DFT results

According to one-shot HSE06 on r2SCAN+rVV10 orbitals and geometries, a free-standing (101) film of 6 cation layers cut from tetragonal (P42/nmc) Hf0.5Zr0.5O2 (indexed on a 3.6 × 3.6 × 5.2 Å cell, Hf and Zr in alternate planes, with 2 H2O taken up on each face, doped with 2 Y for Hf and 1 O vacancy per 45 Å² cell, dopants in the outermost cation layer at the face with the higher vacuum level before doping) (remark: the same calculation in r2SCAN+rVV10 missed its lab check) has an Y seg. energy vs. mid-slab position (favourable when negative) of -0.315 eV per Y.

According to one-shot HSE06 on r2SCAN+rVV10 orbitals and geometries, a freestanding (1̄11)-oriented monoclinic ZrO₂ (P21/c) thin film with a thickness of 6 cation layers (2×1, no adsorbates, 2 Y_Zr + 1 V_O / 89 Å², dopants in the outermost cation layer) (remark: the same calculation in r2SCAN+rVV10 missed its lab check) has an Y seg. energy vs. mid-slab position (favourable when negative) of -1.044 eV per Y.